First-principles data

Au8PbGe3 (P-4m2); DFT (r2SCAN); density: 13.51 g/cm³; mean distance from Pb to its 16 nearest neighbours: 3.416 Å; mean distance from Ge to its 16 nearest neighbours: 3.327 Å
monoclinic ordered SnS1.5Te0.25Se0.25 (No. 8); DFT (PBE); density: 4.624 g/cm³; mean distance to the nearest neighbour: 2.642 Å; lattice constant a: 13.01 Å; lattice constant b: 7.762 Å; lattice constant c: 7.527 Å; β of the conventional cell: 124.3 °
orthorhombic ordered In0.5Ga0.5Te (No. 23); DFT (PBEsol); density: 6.399 g/cm³; mean distance to the nearest neighbour: 2.862 Å; lattice constant a: 6.843 Å; lattice constant b: 8.134 Å; lattice constant c: 8.200 Å; mean distance from In to its 4 nearest neighbours: 3.109 Å
monoclinic CSi4Sn (No. 8); DFT (r2SCAN); density: 3.427 g/cm³; mean distance to the nearest neighbour: 2.129 Å; lattice constant a: 10.56 Å; lattice constant b: 3.613 Å; lattice constant c: 12.36 Å; β of the conventional cell: 91.90 °
cubic ordered CdSe0.25S0.75 (No. 215); DFT (PBE); density: 4.800 g/cm³; mean distance to the nearest neighbour: 2.589 Å; lattice constant a: 6.002 Å; mean distance from Se to its 4 nearest neighbours: 2.660 Å; mean distance from S to its 4 nearest neighbours: 2.579 Å
cubic Cd4O3S (No. 221); DFT (PBEsol); density: 7.511 g/cm³; mean distance to the nearest neighbour: 2.446 Å; lattice constant a: 4.893 Å; mean distance from O to its 6 nearest neighbours: 2.446 Å; mean distance from S to its 6 nearest neighbours: 2.446 Å
rhombohedral ordered LiTa0.5Nb0.5O3 (No. 146); DFT (PBEsol); density: 5.753 g/cm³; mean distance to the nearest neighbour: 1.948 Å; lattice constant a: 5.201 Å; lattice constant c: 14.19 Å; mean distance from Nb to its 6 nearest neighbours: 2.002 Å; mean distance from Ta to its 6 nearest neighbours: 2.001 Å
Al3BN4 (P-43m); DFT (PBEsol); density: 3.322 g/cm³; mean distance to the nearest neighbour: 1.735 Å; lattice constant a: 4.196 Å; mean distance from B to its 4 nearest neighbours: 1.649 Å; mean distance from Al to its 4 nearest neighbours: 1.879 Å